FeNi2Pt in #47 by GGA-PBEsol => incompressibility 231 GPa
CdPbSeTe in #160 by GGA-PBEsol => incompressibility 56 GPa
ordered AgIn0.5Ga0.5Te2 in #82 by GGA-PBEsol => incompressibility 47 GPa
AlAs2In2Sb in #156 by GGA-PBEsol => incompressibility 54 GPa
Cd8Se4Te3S in R3m by Stillinger-Weber (force field) => incompressibility 49 GPa
CuAu-I Al0.5Ga0.5As by PW91 => incompressibility 66 GPa
B3N2P in #156 by GGA-PBEsol => incompressibility 253 GPa
ordered Ga0.5Al0.5P0.5Sb0.5 in #156 by GGA-PBE => incompressibility 56 GPa